Simulation summary

r2SCAN+rVV10 shifted to the HSE06 gap run on Br2FInPb (space group Pmmn) finished: n_a(589 nm) = 2.42, refractive index along the b axis at 589 nm = 2.47, c-axis refractive index at 589 nm = 2.30
r2SCAN shifted to the HSE06 gap run on KAg2ZnF5 (space group Immm) finished: n_a(589 nm) = 1.62, refractive index along the b axis at 589 nm = 1.61, c-axis refractive index at 589 nm = 1.63
r2SCAN+rVV10 shifted to the HSE06 gap run on CsTl2AgBr4 (space group Cmcm) finished: n_a(589 nm) = 2.07, refractive index along the b axis at 589 nm = 2.07, c-axis refractive index at 589 nm = 2.08
r2SCAN+U+rVV10 shifted to the HSE06 gap run on Cl6CrIn2Tl2 (space group C2/m) finished: refractive index n for 589 nm light polarised at 44° to the c axis = 2.08, principal refractive index at 589 nm (28° from a) = 2.09, refractive index along the b axis at 589 nm = 2.19
r2SCAN shifted to the HSE06 gap run on Na3SnSiO4(BO3) (space group P21/m) finished: refractive index along the b axis at 589 nm = 1.60, principal refractive index at 589 nm (axis close to the bc-plane normal) = 1.61, refractive index n for 589 nm light polarised at 5° to the c axis = 1.65
r2SCAN shifted to the HSE06 gap run on F5NaRh (space group C2/c) finished: c-axis refractive index at 589 nm = 1.70, refractive index along the b axis at 589 nm = 1.72, refractive index along a* (λ = 589 nm) = 1.76
r2SCAN shifted to the HSE06 gap run on LaO4Sr (space group Cm) finished: principal refractive index at 589 nm (33° from a) = 2.51, refractive index along the b axis at 589 nm = 2.57, refractive index n for 589 nm light polarised at 25° to the c axis = 2.66
r2SCAN+rVV10 shifted to the HSE06 gap run on ClHg2IS (space group C2/m) finished: principal refractive index at 589 nm (29° from a) = 2.40, refractive index along the b axis at 589 nm = 2.63, refractive index n for 589 nm light polarised at 49° to the c axis = 2.65
r2SCAN+rVV10 shifted to the HSE06 gap run on AgBSe2 (space group P-1) finished: refractive index n for 589 nm light polarised at 46° to the c axis = 2.50, index of refraction at 37° to the b-axis for a wavelength of 589 nm = 2.69, refractive index n for 589 nm light polarised at 44° to the c axis = 3.14
r2SCAN+rVV10 shifted to the HSE06 gap run on AuCsTe3Th (space group Cmcm) finished: n_a(589 nm) = 3.42, refractive index along the b axis at 589 nm = 3.07, c-axis refractive index at 589 nm = 3.41
r2SCAN shifted to the HSE06 gap run on F8HgRb2 (space group C2/m) finished: refractive index n for 589 nm light polarised at 7° to the c axis = 1.71, refractive index along the b axis at 589 nm = 1.72, principal refractive index at 589 nm (axis close to the bc-plane normal) = 1.85
r2SCAN shifted to the HSE06 gap + spin-orbit coupling run on C2O6TlY (space group C2/c) finished: refractive index n for 589 nm light polarised at 20° to the c axis = 1.76, refractive index along the b axis at 589 nm = 1.85, principal refractive index at 589 nm (41° from a) = 1.90
r2SCAN+rVV10 shifted to the HSE06 gap run on Ag2Ge3Te4 (space group C2/m) finished: refractive index along the b axis at 589 nm = 4.72, principal refractive index at 589 nm (14° from a) = 5.02, refractive index n for 589 nm light polarised at 23° to the c axis = 4.84
r2SCAN+U shifted to the HSE06 gap run on F4Mn3O2 (space group Pmn2_1) finished: n_a(589 nm) = 2.03, refractive index along the b axis at 589 nm = 2.00, c-axis refractive index at 589 nm = 3.15
r2SCAN shifted to the HSE06 gap run on KNaO (space group P4/nmm) finished: n_o(589 nm) = 1.70, c-axis refractive index at 589 nm = 1.73
r2SCAN+rVV10 shifted to the HSE06 gap run on CdPuRbTe3 (space group Cmcm) finished: n_a(589 nm) = 2.90, refractive index along the b axis at 589 nm = 2.52, c-axis refractive index at 589 nm = 2.82